{"compound": "YSc2Pd3", "space_group": "P4/mmm", "method": "PET-OMat-S (machine-learned potential)", "elastic stiffness constant C44 [GPa]": 34.42, "νH": 0.354, "longitudinal acoustic velocity (polycrystalline average) [km s⁻¹]": 4.501, "transverse sound velocity vt of the polycrystalline aggregate [km s⁻¹]": 2.141, "θD from the mean sound velocity [K]": 267.0}
{"compound": "Ni3AuC", "space_group": "Pm-3m", "method": "PBEsol", "elastic stiffness constant C44 [GPa]": 46.08, "largest single-site spin moment (m_max) [μ_B]": 0.166, "νH": 0.374, "longitudinal acoustic velocity (polycrystalline average) [km s⁻¹]": 5.213, "transverse sound velocity vt of the polycrystalline aggregate [km s⁻¹]": 2.337, "θD from the mean sound velocity [K]": 354.1}
{"compound": "Pd2ZnZr", "space_group": "P6_3/mmc", "system": "on the lattice of MgZrPd2", "method": "PET-OMAD-S (machine-learned potential)", "elastic stiffness constant C44 [GPa]": 22.57, "νH": 0.364, "longitudinal acoustic velocity (polycrystalline average) [km s⁻¹]": 4.287, "transverse sound velocity vt of the polycrystalline aggregate [km s⁻¹]": 1.980, "θD from the mean sound velocity [K]": 255.6}
{"compound": "As2MnNiSr", "space_group": "I-4m2", "method": "MACE-MPA-0 (machine-learned potential)", "remark": "doubtful: it relaxed to a cell whose proportions differ from the given one's by over 8%", "elastic stiffness constant C44 [GPa]": 29.13, "νH": 0.309, "longitudinal acoustic velocity (polycrystalline average) [km s⁻¹]": 3.738, "transverse sound velocity vt of the polycrystalline aggregate [km s⁻¹]": 1.965, "θD from the mean sound velocity [K]": 243.0}
{"compound": "Al2C3W5", "space_group": "R-3m", "method": "SevenNet-l3i5 (machine-learned potential)", "elastic stiffness constant C44 [GPa]": 61.09, "νH": 0.394, "longitudinal acoustic velocity (polycrystalline average) [km s⁻¹]": 4.929, "transverse sound velocity vt of the polycrystalline aggregate [km s⁻¹]": 2.066, "θD from the mean sound velocity [K]": 297.6}
{"compound": "As2Cs4KRb", "space_group": "P-6m2", "method": "PET-MAD-S 1.6 (machine-learned potential)", "elastic stiffness constant C44 [GPa]": 5.93, "νH": 0.293, "longitudinal acoustic velocity (polycrystalline average) [km s⁻¹]": 2.309, "transverse sound velocity vt of the polycrystalline aggregate [km s⁻¹]": 1.250, "θD from the mean sound velocity [K]": 116.5}
{"compound": "Ni7Pd2", "space_group": "P-62m", "method": "MACE-MPA-0 (machine-learned potential)", "elastic stiffness constant C44 [GPa]": 23.14, "νH": 0.403, "longitudinal acoustic velocity (polycrystalline average) [km s⁻¹]": 4.946, "transverse sound velocity vt of the polycrystalline aggregate [km s⁻¹]": 1.992, "θD from the mean sound velocity [K]": 292.3}
{"compound": "Zr2Nb3Cr", "space_group": "R-3m", "method": "PET-OMat-S (machine-learned potential)", "elastic stiffness constant C44 [GPa]": 38.51, "νH": 0.375, "longitudinal acoustic velocity (polycrystalline average) [km s⁻¹]": 5.122, "transverse sound velocity vt of the polycrystalline aggregate [km s⁻¹]": 2.293, "θD from the mean sound velocity [K]": 288.2}
{"compound": "KZnBi", "space_group": "P4/nmm", "method": "PBEsol", "elastic stiffness constant C44 [GPa]": 8.19, "νH": 0.286, "longitudinal acoustic velocity (polycrystalline average) [km s⁻¹]": 2.517, "transverse sound velocity vt of the polycrystalline aggregate [km s⁻¹]": 1.377, "θD from the mean sound velocity [K]": 147.2}
{"compound": "elemental lithium", "space_group": "Im-3m", "observed": "C44 = 10.8 GPa (single crystal), Poisson's ratio = 0.362", "method": "LDA", "elastic stiffness constant C44 [GPa]": 11.38, "νH": 0.370}
{"compound": "CoOs3V4", "space_group": "P4/mmm", "method": "SevenNet-0 (machine-learned potential)", "elastic stiffness constant C44 [GPa]": 58.66, "νH": 0.417, "longitudinal acoustic velocity (polycrystalline average) [km s⁻¹]": 5.052, "transverse sound velocity vt of the polycrystalline aggregate [km s⁻¹]": 1.905, "θD from the mean sound velocity [K]": 270.9}
{"compound": "Al3As7Ga2In2", "space_group": "R3m", "method": "PET-OMat-S (machine-learned potential)", "elastic stiffness constant C44 [GPa]": 29.47, "νH": 0.261, "empirical Vickers hardness estimate [GPa]": 5.005, "longitudinal acoustic velocity (polycrystalline average) [km s⁻¹]": 4.735, "transverse sound velocity vt of the polycrystalline aggregate [km s⁻¹]": 2.692, "θD from the mean sound velocity [K]": 303.6}
{"compound": "AgAs2AuCa2", "space_group": "P-6m2", "method": "MACE-MPA-0 (machine-learned potential)", "elastic stiffness constant C44 [GPa]": 24.18, "νH": 0.292, "longitudinal acoustic velocity (polycrystalline average) [km s⁻¹]": 3.742, "transverse sound velocity vt of the polycrystalline aggregate [km s⁻¹]": 2.029, "θD from the mean sound velocity [K]": 238.0}
{"compound": "Mn7Nb6", "space_group": "R-3m", "method": "PET-OMat-S (machine-learned potential)", "elastic stiffness constant C44 [GPa]": 56.32, "νH": 0.362, "longitudinal acoustic velocity (polycrystalline average) [km s⁻¹]": 5.465, "transverse sound velocity vt of the polycrystalline aggregate [km s⁻¹]": 2.541, "θD from the mean sound velocity [K]": 351.3}
{"compound": "SZr3", "space_group": "P6_322", "method": "PBEsol", "elastic stiffness constant C44 [GPa]": 43.70, "νH": 0.347, "longitudinal acoustic velocity (polycrystalline average) [km s⁻¹]": 5.387, "transverse sound velocity vt of the polycrystalline aggregate [km s⁻¹]": 2.610, "θD from the mean sound velocity [K]": 316.1}
{"compound": "Al5Co4Ta", "space_group": "P4/mmm", "method": "PET-OMat-S (machine-learned potential)", "elastic stiffness constant C44 [GPa]": 132.2, "νH": 0.259, "longitudinal acoustic velocity (polycrystalline average) [km s⁻¹]": 6.421, "transverse sound velocity vt of the polycrystalline aggregate [km s⁻¹]": 3.663, "θD from the mean sound velocity [K]": 520.8}